[PET-OMat-S (machine-learned potential)] SrMgAu (#62): G_VRH = 17.07 GPa, isotropic Young's modulus in the Voigt–Reuss–Hill (VRH) scheme = 44.80 GPa, VRH Poisson's ratio = 0.312, polycrystalline longitudinal sound velocity = 3.130 km s⁻¹, transverse wave speed cT in a polycrystalline solid = 1.636 km s⁻¹, Debye temperature ΘD from the average sound velocity = 182.1 K
[PET-OMat-S (machine-learned potential)] SrCaMg4Ag2 (#25): G_VRH = 14.13 GPa, isotropic Young's modulus in the Voigt–Reuss–Hill (VRH) scheme = 37.20 GPa, highest Γ-point phonon frequency of the simulation cell = 248.9 cm^-1, VRH Poisson's ratio = 0.316, polycrystalline longitudinal sound velocity = 3.895 km s⁻¹, transverse wave speed cT in a polycrystalline solid = 2.020 km s⁻¹
[PET-OMat-S (machine-learned potential)] HfZr2Ti5N8 (#160): G_VRH = 143.6 GPa, isotropic Young's modulus in the Voigt–Reuss–Hill (VRH) scheme = 362.3 GPa, second-order elastic constant C11 = 428.8 GPa, second-order elastic constant C12 = 147.4 GPa, second-order elastic constant C13 = 176.3 GPa, second-order elastic constant C33 = 419.9 GPa
[MACE-MPA-0 (machine-learned potential)] Ti5V3Cr16 (P-43m): G_VRH = 57.94 GPa, isotropic Young's modulus in the Voigt–Reuss–Hill (VRH) scheme = 157.4 GPa, highest Γ-point phonon frequency of the simulation cell = 334.8 cm^-1, mixing energy relative to TiCr2 and VCr2 in the Fd-3m structure = -12.95 meV per atom, VRH Poisson's ratio = 0.358, polycrystalline longitudinal sound velocity = 6.394 km s⁻¹
[DFT-PBEsol] RbAgPtF6 (#149): G_VRH = 7.42 GPa, isotropic Young's modulus in the Voigt–Reuss–Hill (VRH) scheme = 20.04 GPa, second-order elastic constant C11 = 44.69 GPa, second-order elastic constant C12 = 32.28 GPa
[DFT-PBEsol] Al2Si2O7 (P21/c): G_VRH = 79.60 GPa, isotropic Young's modulus in the Voigt–Reuss–Hill (VRH) scheme = 200.4 GPa, VRH Poisson's ratio = 0.259, polycrystalline longitudinal sound velocity = 8.739 km s⁻¹, transverse wave speed cT in a polycrystalline solid = 4.983 km s⁻¹
[vdW-DF-C09] W2S5O (#139): G_VRH = 43.56 GPa, isotropic Young's modulus in the Voigt–Reuss–Hill (VRH) scheme = 116.5 GPa, highest Γ-point phonon frequency of the simulation cell = 655.8 cm^-1, VRH Poisson's ratio = 0.337, polycrystalline longitudinal sound velocity = 5.990 km s⁻¹, transverse wave speed cT in a polycrystalline solid = 2.969 km s⁻¹
[PET-OMat-S (machine-learned potential)] YHfPt4Ga2 (#187): G_VRH = 50.41 GPa, isotropic Young's modulus in the Voigt–Reuss–Hill (VRH) scheme = 135.8 GPa, second-order elastic constant C11 = 229.6 GPa, second-order elastic constant C12 = 131.7 GPa, second-order elastic constant C13 = 97.07 GPa, second-order elastic constant C33 = 219.1 GPa
[rVV10] PtTeCl2 (#2): G_VRH = 15.27 GPa, isotropic Young's modulus in the Voigt–Reuss–Hill (VRH) scheme = 39.11 GPa, VRH Poisson's ratio = 0.281
[PET-OMat-S (machine-learned potential)] Cs3Rb2CuSb2 (#166): G_VRH = 5.78 GPa, isotropic Young's modulus in the Voigt–Reuss–Hill (VRH) scheme = 15.15 GPa, second-order elastic constant C11 = 24.76 GPa, second-order elastic constant C12 = 10.75 GPa, second-order elastic constant C13 = 4.33 GPa, second-order elastic constant C33 = 31.52 GPa
[PET-OMat-S (machine-learned potential)] Li9MgCo2O3 (#164): G_VRH = 23.77 GPa, isotropic Young's modulus in the Voigt–Reuss–Hill (VRH) scheme = 60.64 GPa, highest Γ-point phonon frequency of the simulation cell = 518.1 cm^-1, VRH Poisson's ratio = 0.275, polycrystalline longitudinal sound velocity = 5.895 km s⁻¹, transverse wave speed cT in a polycrystalline solid = 3.282 km s⁻¹
[MACE-MPA-0 (machine-learned potential)] Sn3Si3N8 (#9): G_VRH = 58.73 GPa, isotropic Young's modulus in the Voigt–Reuss–Hill (VRH) scheme = 154.4 GPa, highest Γ-point phonon frequency of the simulation cell = 867.2 cm^-1, VRH Poisson's ratio = 0.314, empirical Vickers hardness estimate = 8.869 GPa, polycrystalline longitudinal sound velocity = 6.730 km s⁻¹
[SevenNet-l3i5 (machine-learned potential)] Ta6WMo (I4/mmm): G_VRH = 33.45 GPa, isotropic Young's modulus in the Voigt–Reuss–Hill (VRH) scheme = 94.94 GPa, second-order elastic constant C11 = 236.6 GPa, second-order elastic constant C12 = 177.0 GPa, second-order elastic constant C13 = 170.8 GPa, second-order elastic constant C33 = 245.4 GPa
[PET-OMAD-S (machine-learned potential)] RbLiBr2 (#71): G_VRH = 5.92 GPa, isotropic Young's modulus in the Voigt–Reuss–Hill (VRH) scheme = 15.86 GPa, VRH Poisson's ratio = 0.340, polycrystalline longitudinal sound velocity = 2.672 km s⁻¹, transverse wave speed cT in a polycrystalline solid = 1.315 km s⁻¹, Debye temperature ΘD from the average sound velocity = 140.6 K
[PET-OMat-S (machine-learned potential)] HgIn2PbCl4 (#12): G_VRH = 5.66 GPa, isotropic Young's modulus in the Voigt–Reuss–Hill (VRH) scheme = 14.49 GPa, VRH Poisson's ratio = 0.280, polycrystalline longitudinal sound velocity = 1.927 km s⁻¹, transverse wave speed cT in a polycrystalline solid = 1.065 km s⁻¹, Debye temperature ΘD from the average sound velocity = 110.8 K
[EAM (force field)] Fe5CoPd4 (Pmmm): G_VRH = 49.92 GPa, isotropic Young's modulus in the Voigt–Reuss–Hill (VRH) scheme = 136.3 GPa, highest Γ-point phonon frequency of the simulation cell = 250.1 cm^-1, VRH Poisson's ratio = 0.365, polycrystalline longitudinal sound velocity = 4.908 km s⁻¹, transverse wave speed cT in a polycrystalline solid = 2.264 km s⁻¹
[EAM (force field)] Fe7Co2Al3 (#71): G_VRH = 70.27 GPa, isotropic Young's modulus in the Voigt–Reuss–Hill (VRH) scheme = 180.5 GPa, highest Γ-point phonon frequency of the simulation cell = 345.6 cm^-1, mixing energy relative to Fe3Al and Co3Al in the Fm-3m structure = 12.28 meV per atom, VRH Poisson's ratio = 0.284, polycrystalline longitudinal sound velocity = 5.950 km s⁻¹
[SevenNet-l3i5 (machine-learned potential)] MnFeNi2 (#160): G_VRH = 91.93 GPa, isotropic Young's modulus in the Voigt–Reuss–Hill (VRH) scheme = 252.5 GPa, second-order elastic constant C11 = 464.1 GPa, second-order elastic constant C12 = 253.8 GPa, second-order elastic constant C13 = 242.3 GPa, second-order elastic constant C33 = 595.8 GPa
[DFT-PBEsol] Sr2AuP (#160) (remark: doubtful: it relaxed to a cell whose proportions differ from the given one's by over 8%): G_VRH = 16.73 GPa, isotropic Young's modulus in the Voigt–Reuss–Hill (VRH) scheme = 43.18 GPa, VRH Poisson's ratio = 0.291, polycrystalline longitudinal sound velocity = 3.213 km s⁻¹, transverse wave speed cT in a polycrystalline solid = 1.744 km s⁻¹, Debye temperature ΘD from the average sound velocity = 185.6 K
[SevenNet-l3i5 (machine-learned potential)] HfIrCoIn (F-43m): G_VRH = 27.01 GPa, isotropic Young's modulus in the Voigt–Reuss–Hill (VRH) scheme = 77.13 GPa, second-order elastic constant C11 = 189.4 GPa, second-order elastic constant C12 = 171.9 GPa, second-order elastic constant C44 = 54.82 GPa, VRH Poisson's ratio = 0.428
[PET-OMat-S+D3(BJ) (machine-learned potential)] Na2ScSbS4 (#10): G_VRH = 36.79 GPa, isotropic Young's modulus in the Voigt–Reuss–Hill (VRH) scheme = 89.35 GPa, highest Γ-point phonon frequency of the simulation cell = 303.8 cm^-1, VRH Poisson's ratio = 0.214, polycrystalline longitudinal sound velocity = 5.449 km s⁻¹, transverse wave speed cT in a polycrystalline solid = 3.286 km s⁻¹
[DFT-PBEsol] Ba2BiNbO6 (#12): G_VRH = 43.66 GPa, isotropic Young's modulus in the Voigt–Reuss–Hill (VRH) scheme = 118.0 GPa, VRH Poisson's ratio = 0.351, polycrystalline longitudinal sound velocity = 5.141 km s⁻¹, transverse wave speed cT in a polycrystalline solid = 2.461 km s⁻¹
[DFT-PBEsol] Al3GaN4 (#121): G_VRH = 115.7 GPa, isotropic Young's modulus in the Voigt–Reuss–Hill (VRH) scheme = 290.5 GPa, second-order elastic constant C11 = 283.6 GPa, second-order elastic constant C12 = 155.8 GPa, second-order elastic constant C13 = 155.5 GPa, second-order elastic constant C33 = 283.1 GPa
[rev-vdW-DF2] W2S3Te (P2/m): G_VRH = 38.11 GPa, isotropic Young's modulus in the Voigt–Reuss–Hill (VRH) scheme = 92.16 GPa, highest Γ-point phonon frequency of the simulation cell = 408.9 cm^-1, VRH Poisson's ratio = 0.209